First-principles data

NaBaOH (P4/nmm) | AFQMC | cohesive energy 3.469 eV/atom
Cs4TeSeS4 (#8) | DFT (r2SCAN) | static dielectric constant 8
K2OsO2BrCl3 (Fmm2) | DFT (LDA) | calculated band gap 1.5 eV
TaPt (#51) | HISS | mean Fermi velocity 4.586 10⁵ m/s
aluminum orthoniobate (#13), under biaxial strain of +2% in the (100) plane, other dimensions fixed | DFT (LDA) | calculated band gap 2.9 eV
Nb3MoRu2 (#65) | HISS | density of states within about 0.2 eV of the Fermi level 0.326 states/eV per atom
VW2 (#139) | DFT-PBEsol (remark: without LO-TO splitting) | highest zone-center phonon 308 cm⁻¹
Tl2WCl6 (#225) | DFT-PBEsol | volume 25 Å³ per atom
Na2HgSiS3Se (#8) | DFT (r2SCAN) | lowest optical phonon at the zone centre (negative if imaginary) 48.04 cm⁻¹ | mean electronic relative permittivity 5.179 | long-wavelength refractive index (mean over directions) 2.276
Hg4Se3S (#38) | MACE-MPA-0 (machine-learned potential) (remark: without LO-TO splitting) | highest zone-center phonon 213 cm⁻¹
RbInO2 (#160) | DFT (r2SCAN) | volume 16 Å³ per atom
Pb2SnF8 (C2/m) | DFT (r2SCAN) | lowest optical phonon at the zone centre (negative if imaginary) 59.15 cm⁻¹
diniobium pentoxide (#59) | DFT (r2SCAN) (remark: doubtful: two programs disagree under PBEsol) | calculated band gap 2.7 eV; vs measured: Nb2O5 (orthorhombic, Pbam): band gap = 3.5 eV
Cs2Rb2AuI2Br (#65) | DFT-PBEsol | bulk modulus 11 GPa
Ti10PbSi (#12) | hybrid DFT (HSE06) | formation energy -0.1 eV per atom
Cu7Ge (#225), shear strain of +2.25% between the [110] and [001] directions | hybrid DFT (HSE06) | calculated band gap 0.0 eV